First-principles data

With PET-MAD-S 1.6 (machine-learned potential), we obtain for Ge1 Mo2 Si7 W2 [I4mm] (pressurized to 1.5 GPa) an average volume per atom of 13 Å^3/atom. With PET-OMat-S (machine-learned potential), we obtain for HfZrIn [P4/nmm] (-1.2% biaxial strain in the (110) plane) (remark: without LO-TO splitting) a highest Γ-point phonon frequency of 186 cm⁻¹. Calculations on Sc2AlN3 [Immm] (at 2.5 GPa) with PBEsol yield a calculated Eg (direct) of 1.484 eV. With PBEsol, we obtain for SiC [P42/mnm] (-1.6% biaxial strain in the (001) plane) a total energy per atom referenced to zero strain of 8.304 meV atom⁻¹ and an average in-plane stress (tensile positive) of -7.569 GPa. With PBEsol, we obtain for gallium mononitride (strained +6.75% in shear between [1-100] and [11-20]) a total energy per atom referenced to zero strain of 17.61 meV atom⁻¹ and a shear stress τ of 7.334 GPa. With PET-OMat-S+D3(BJ) (machine-learned potential), we obtain for CuPt-ordered InAlP2 [R3m] (-1% biaxial strain parallel to (0001)) a wavenumber of the lowest-lying optical phonon at the Brillouin zone centre (negative if imaginary) of 66.05 cm⁻¹, a directionally averaged lattice thermal conductivity κL at 300 K of 32.99 W/m·K, a lattice thermal conductivity perpendicular to the c axis at 300 K of 36.06 W/m·K, a phonon thermal conductivity along the c-axis at 300 K of 26.87 W/m·K and a mean phonon thermal conductivity κph at 300 K, excluding phonon-isotope scattering of 33.09 W/m·K. With HSE06, we obtain for L12 TaRh3 [Pm-3m] (+1.2% [001] uniaxial strain) (remark: without LO-TO splitting) a highest Γ-point phonon frequency of 242 cm⁻¹. Calculations on Ca1 Ga1 La1 Mg1 [F-43m] with PBEsol+D3 yield an average volume per atom of 26 Å^3/atom. Calculations on C1 Ta2 Zr1 [Cmmm] (+2% biaxial strain parallel to (001)) with r²SCAN+SOC yield a calculated band gap of 0.0 eV. With PBEsol, we obtain for Al3 N4 Y1 [Pmm2] a wavenumber of the lowest-lying optical phonon at the Brillouin zone centre (negative if imaginary) of 151.9 cm⁻¹, a one-third of the trace of the high-frequency dielectric tensor of 5.740 and a n_avg (long-wavelength limit, mean over directions) of 2.396. Calculations on L12 PtPd3 [Pm-3m] ((001) in-plane biaxial strain of -3%, no out-of-plane cell relaxation) with HSE06 yield a calculated band gap of 0.0 eV. Calculations on Bi4 K1 Rb3 Sr4 [I4mm] ((001) in-plane biaxial strain of +3.6%, no out-of-plane cell relaxation) with SevenNet-0+D3(BJ) (machine-learned potential) (remark: doubtful: it relaxed to a cell whose proportions differ from the given one's by over 8%; without LO-TO splitting) yield a highest Γ-point phonon frequency of 104 cm⁻¹. With optB88-vdW, we obtain for Cs1 Li2 Rb1 S4 Zn2 [C2] an average volume per atom of 23 Å^3/atom. Calculations on SrMgLa2 [Fm-3m] with MS-PBEl yield a ΔHf of 0.1 eV per atom. With LDA, we obtain for Al3P2N [I-4m2] (remark: doubtful) a harmonic average of the effective mass of holes over crystal directions of 0.376 m_e. Calculations on Cd2 Hg1 S4 Zn1 [R3m] with DSH+SOC yield a calculated Eg (direct) of 1.950 eV. Calculations on At2 Br3 Cl3 I1 Rb3 [Cm] with PBEsol yield a calculated band gap of 1.7 eV. With HSE06, we obtain for Ag1 Sn1 Y2 [Fm-3m] a ΔHf of -0.6 eV per atom. With SevenNet-0 (machine-learned potential), we obtain for F2 H1 Na3 [Immm] (-0.8% [001] uniaxial strain) a total energy per atom referenced to zero strain of 0.153 meV atom⁻¹ and a uniaxial stress σ (positive in tension) of -0.465 GPa. With r²SCAN0, we obtain for Bi1 La1 Na2 S3 Te1 [Pm] (+1% strain along [001], no Poisson relaxation) a calculated Eg (direct) of 3.519 eV. Calculations on Al1 Cl2 O2 Sc1 [Pmm2] with r²SCAN+D3(BJ) yield a wavenumber of the lowest-lying optical phonon at the Brillouin zone centre (negative if imaginary) of 71.73 cm⁻¹. Calculations on WMoCSi [Pmm2] with HSE06 (remark: doubtful: it includes the strain energy of another functional's geometry) yield a ΔHf of 0.1 eV per atom. With SevenNet-0+D3(BJ) (machine-learned potential), we obtain for Ba2 O1 P2 Sr2 [I4/mmm] (-1% biaxial strain parallel to (001)) an average volume per atom of 27 Å^3/atom. Calculations on Ga1 N2 Sc1 [Pmmn] with PBEsol yield a ΔHf of -1.1 eV per atom.